DFT results

GFN1-xTB (tight binding) gives rhombohedral AlB3N2P2 in R3m (at 3 gigapascals) (remark: doubtful: the gap is so narrow that the bands may be inverted) an electron effective mass of 0.28 m0.
TPSS predicts that tetragonal Mg2SnSiN4 in I-4 ((001) biaxial strain, ε = +2%) has an electron effective mass of 0.25 m0.
DFT-PBE gives trigonal ordered ZnSe0.5Te0.5 in P3m1 ([0001] axis strained uniaxially by -2.4%) an electron effective mass of 0.09 m0.
DFT-PBE gives YGaAl2N4 in Pm an electron effective mass of 0.26 m0.
DFT-PBE gives SiGe5N8 in I-4 an electron effective mass of 0.24 m0.
WC gives rhombohedral CdHgZn3S5 in R3m (+1.6% biaxial strain in (0001), no Poisson relaxation) an electron effective mass of 0.11 m0.
DFT-r2SCAN gives orthorhombic AlGaB2N4 in Amm2 ([001] axis strained uniaxially by -1%) an electron effective mass of 0.60 m0.
DFT-PBEsol predicts that CdZnTe2 in P-4m2 (+1.6% uniaxial strain along [001], other dimensions held) has an electron effective mass of 0.07 m0.
DFT (LDA) predicts that hexagonal Mg2ZnO3 in P-6m2 (+1% biaxial strain in (0001), no Poisson relaxation) has an electron effective mass of 0.28 m0.
DFT-PBE predicts that GeAl2O4 in Fd-3m has an electron effective mass of 0.87 m0.
PBEsol+U gives MgHgSe2 in R3m (at 4.5 GPa) an electron effective mass of 0.05 m0.
optB88-vdW gives CsSrCl3 in Cm (remark: doubtful) an electron effective mass of 0.40 m0.
DFT-PBE predicts that trigonal ordered GaP0.5As0.5 in P3m1 has an electron effective mass of 0.18 m0.
DFT-PBEsol gives Li7NbO6 in R3 (+1% biaxial strain in the (0001) plane) (remark: doubtful) an electron effective mass of 2.54 m0.
DFT-PBEsol predicts that orthorhombic Pb2BiNbO6 in Pmm2 has an electron effective mass of 0.55 m0.
vdW-DF-C09 predicts that monoclinic MgCd2ZnTe4 in Cm has an electron effective mass of 0.09 m0.
DFT-PBE predicts that tetragonal InAlPSb in P-4m2 (remark: doubtful: the gap is so narrow that the bands may be inverted) has an electron effective mass of 0.05 m0.
PBE+D3(BJ) predicts that monoclinic RbTlBi2O4 in C2 ([100] axis strained uniaxially by -1%) (remark: doubtful: the k-points may have missed a band edge, or a crossing of bands) has an electron effective mass of 0.61 m0.
DFT (LDA) predicts that trigonal Ga3P2As in P3m1 has an electron effective mass of 0.08 m0.
rVV10 gives tetragonal YSc2InN4 in I-4m2 an electron effective mass of 0.30 m0.
optB88-vdW gives Sn3SSe5 in P3m1 (remark: doubtful) an electron effective mass of 0.30 m0.
DFT-PBE predicts that SiGe in Pmm2 (-1.5% biaxial strain in the (001) plane) (remark: doubtful: the gap is so narrow that the bands may be inverted) has an electron effective mass of 0.33 m0.
GLLB-SC predicts that orthorhombic Al3B5N8 in Pmm2 (at 2 gigapascals) has an electron effective mass of 0.57 m0.
DFT-PBEsol gives rhombohedral Mg4Zn3O7 in R-3m ([1-100] axis strained uniaxially by +3%) an electron effective mass of 0.33 m0.
LDA (VWN) predicts that orthorhombic LiGaBr4 in Cmmm has an electron effective mass of 0.24 m0.
PBE+D3(BJ) gives WMo3S8 in Imm2 (-1% biaxial strain in the (010) plane) (remark: doubtful) an electron effective mass of 0.54 m0.
DFT-r2SCAN predicts that a 2D form of GeSb2S2Te2 (in-plane εxx = εyy = -1.6%) has an electron effective mass of 0.33 m0.
DFT-PBE predicts that CSi2O6 in C2 has an electron effective mass of 0.53 m0.
DFT-PBE gives tetragonal Hf2GeSiO8 in I-4m2 an electron effective mass of 0.60 m0.
DFT-r2SCAN predicts that monoclinic CdSn2GeO4 in Cm has an electron effective mass of 0.86 m0.
DFT-PBEsol gives trigonal ordered Cd0.25Zn0.75S in P3m1 ((0001) biaxial strain, ε = -1.5%) an electron effective mass of 0.17 m0.
GLLB-SC predicts that rhombohedral LiNbO3 in R3c (remark: doubtful) has an electron effective mass of 1.33 m0.